DFT results

Within r²SCAN+U, with HSE06's ε∞, Li3FeV4O12 (space group C2) is found to have a maximum zone-center phonon frequency with LO-TO splitting of 973 cm^-1 and a maximum refractive index n over all polarization directions of 2.14.

Within r²SCAN+U, with HSE06's ε∞, Fe3CrV4O16 (space group C2) is found to have a maximum zone-center phonon frequency with LO-TO splitting of 1050 cm^-1 and a static birefringence Δn(0) of 0.201.

Within r²SCAN+U, with HSE06's ε∞, monoclinic Ca1 Fe1 La1 O6 Sb1 (space group P21) is found to have a maximum zone-center phonon frequency with LO-TO splitting of 740 cm^-1.

trigonal Al1 Ba2 Co2 F11 (space group P32) was studied in r²SCAN+U, with HSE06's ε∞, where its maximum zone-center phonon frequency with LO-TO splitting equals 710 cm^-1.

R-phase bismuth iron oxide was studied in r²SCAN+U, with HSE06's ε∞, where its maximum zone-center phonon frequency with LO-TO splitting equals 654 cm^-1.

monoclinic Mg2 Nb2 O8 V1 (space group C2/c) was studied in r²SCAN+U, with HSE06's ε∞, where its maximum zone-center phonon frequency with LO-TO splitting equals 840 cm^-1 and its static birefringence Δn(0) equals 0.848.

Within r²SCAN+U, with HSE06's ε∞, monoclinic Fe1 Ge2 Mg1 O6 (space group C2/c) is found to have a maximum zone-center phonon frequency with LO-TO splitting of 880 cm^-1.

Within r²SCAN+U, with HSE06's ε∞, beta-dinickel diphosphate is found to have a maximum zone-center phonon frequency with LO-TO splitting of 1261 cm^-1.

Dy2VO5 (space group P21/c) was studied in r²SCAN+U, with HSE06's ε∞, where its maximum zone-center phonon frequency with LO-TO splitting equals 862 cm^-1 and its static birefringence Δn(0) equals 0.825.

orthorhombic Co1 Cs2 O4 Si1 (space group Cmc21) was studied in r²SCAN+U, with HSE06's ε∞, where its maximum zone-center phonon frequency with LO-TO splitting equals 973 cm^-1.

Within r²SCAN+U, with HSE06's ε∞, rhombohedral Mo1 O6 V3 (space group R3) is found to have a maximum zone-center phonon frequency with LO-TO splitting of 697 cm^-1 and a maximum refractive index n over all polarization directions of 2.65.

orthorhombic Gd2 O5 Zr1 (space group Cmcm) was studied in r²SCAN, with HSE06's ε∞, where its maximum zone-center phonon frequency with LO-TO splitting equals 758 cm^-1 and its maximum refractive index n over all polarization directions equals 1.90.

Within r²SCAN+U, with HSE06's ε∞, monoclinic Gd2MoO6 is found to have a maximum zone-center phonon frequency with LO-TO splitting of 880 cm^-1 and a static birefringence Δn(0) of 1.00.

CrO(PO4) (space group P4/n) was studied in r²SCAN+rVV10, with HSE06's ε∞, where its maximum zone-center phonon frequency with LO-TO splitting equals 1216 cm^-1.

Within r²SCAN+U, with HSE06's ε∞, monoclinic Lu1 O4 W1 (space group P2/c) is found to have a maximum zone-center phonon frequency with LO-TO splitting of 828 cm^-1 and a static birefringence Δn(0) of 1.29.

FeSbO4 (space group Cmmm) was studied in r²SCAN+U, with HSE06's ε∞, where its maximum zone-center phonon frequency with LO-TO splitting equals 794 cm^-1.

Within r²SCAN, with HSE06's ε∞, A-site-ordered spinel LiInCr4S8 is found to have a maximum zone-center phonon frequency with LO-TO splitting of 404 cm^-1 and a maximum refractive index n over all polarization directions of 2.66.

Within r²SCAN+U+rVV10, with HSE06's ε∞, Fe2Mo3O12 (space group Pbcn) is found to have a maximum zone-center phonon frequency with LO-TO splitting of 1007 cm^-1 and a static birefringence Δn(0) of 0.173.

Within r²SCAN+U, with HSE06's ε∞, monoclinic Gd1 O8 Tl1 W2 (space group C2/c) is found to have a maximum zone-center phonon frequency with LO-TO splitting of 933 cm^-1.

MnFe3Nb8O24 (space group P2) was studied in r²SCAN+U, with HSE06's ε∞, where its maximum zone-center phonon frequency with LO-TO splitting equals 878 cm^-1.

Within r²SCAN, with PBEsol+U's ε∞, orthorhombic Al1 In1 Mn1 S4 (space group Pnma) is found to have a maximum zone-center phonon frequency with LO-TO splitting of 511 cm^-1 and a maximum refractive index n over all polarization directions of 2.73.